| Crystal | Case | Theory | Remark | Result |
|---|---|---|---|---|
| amorphous In-Ga-Zn oxide (In:Ga:Zn = 1:1:4) | In atom (bonded to 5 O; to 6 O without the defect; 2.44 Å from the defect) at an O vacancy (charge +2; the missing O was bonded to 1 In and 3 Zn; nearest metals Zn at 1.8 Å, Zn at 2.0 Å, Zn at 2.2 Å, In at 2.4 Å and Ga at 3.5 Å) | r2SCAN | such values missed their lab check, which had only other elements; a learned potential made the glass | quadrupole coupling C_Q of ¹¹⁵In -246 MHz; field-gradient asymmetry η 0.77 |
| formation of [Ga(NH2OH)3(H2O)3]³⁺ from [Ga(NH2OH)2(H2O)4]³⁺ and NH2OH in water with loss of H2O | ligand, in any protonation state: hydroxylamine | r2SCAN-D4/SMD//B3LYP-D4 with 12 explicit outer waters | the same calculation in ωB97M-V/SMD missed its lab check; the method's mean absolute error on like measurements is 2.9 log units | log10 of the binding constant at 25 °C 0.5 |
| HfO2 with an interfacial layer of SiO2 on Si0.75Ge0.25(001) strained to match silicon | Si atom (bonded to 1 H at 1.47 Å, 2 Si at 2.31 to 2.33 Å and 1 Ge at 2.39 Å; bonded to the added H; 1.5 Å into the Si0.75Ge0.25 from the Si0.75Ge0.25/SiO2 interface at the channel's upper face) at a Si vacancy with added 4 H (charge 0; 3.0 Å into the Si0.75Ge0.25 from the Si0.75Ge0.25/SiO2 interface at the channel's upper face) in a stack | HSE06 | one small model of the interface; the alloy is an ordered stand-in | intrinsic-atomic-orbital (IAO) charge of Si (ground state) 0.05 e |
| missing O atom with 2 H atoms added, near the boundary of amorphous Al2O3 on amorphous SiO2 | a-Al2O3 side of interface 1, d = 5.2 Å | TASK | one site in one model; one charge is only metastable; the glass itself may hold the carrier; the passivant doesn't stay bonded at the defect; includes a wider rearrangement of the stack; an unsure charge correction; the same calculation in HSE06 missed its lab check | transition level above valence band of amorphous Al2O3 (+3/+2) -0.12 eV |
| surface reaction CH3CH(CH3)OH* → CH3CH(CH2)OH* + H* over Mo(110) in the presence of 2.3 adsorbed acac groups per nm² | 1.75 nm² cell, acac: acetylacetonate | harmonic transition-state theory on rev-vdW-DF2 | this method missed its lab check on clean surfaces' barriers; the layer has a lower arrangement that the search missed; may be too fast, as any rise to the separated fragments isn't counted | log10 of the forward rate constant in s⁻¹ (200 °C) 5.3; log10 of the forward rate constant in s⁻¹ (300 °C) 6.6; log10 of the forward rate constant in s⁻¹ (400 °C) 7.5 |
| W(CO)6(ads) on freestanding ML-WS2 | adsorbed without dissociation, 0.72/nm² | r2SCAN+rVV10 | - | deformation energy of the surface 0.00 eV; deformation energy of the adsorbate 0.01 eV; interaction energy of the deformed adsorbate and surface -0.38 eV; nonlocal dispersion term of the adsorption energy -0.33 eV |
| Ga vacancy near the SiO2/Al0.25Ga0.75N interface, polar faces | 5.8 Å into the Al0.25Ga0.75N from interface 1, the metal face, (0001), of Al0.25Ga0.75N against SiO2, at a site bonded to 4 N, Fermi level at the VBM of Al0.25Ga0.75N, against α-Ga | HISS | one site in one model; the defect moves or rebonds away from this site; includes a wider rearrangement of the stack; not converged with the cell's size; an unsure charge correction; a hybrid's energy for a metal is a doubtful reference; not checked against measurements | formation energy (charge +3) 4.26 eV |
| dimerized Si(100) slab (2×1 reconstruction, one terminal H per dimer atom) | gain peak (mostly the symmetric C-H stretch of CH2 bonded to two C) in the infrared difference spectrum (after less before, reacting groups only, field normal to the surface, 20 cm-1 line width) of the step Si-H* + Ru(EtCp)(dmpd) → Si-Ru(EtCp)* + Hdmpd (dmpd = 2,4-dimethylpentadienyl), cell area 1.2 nm² | r2SCAN+rVV10 | not checked against measurements; the product may have lower forms | infrared intensity gained (per cell, as that of one line of the same height) 15 km/mol |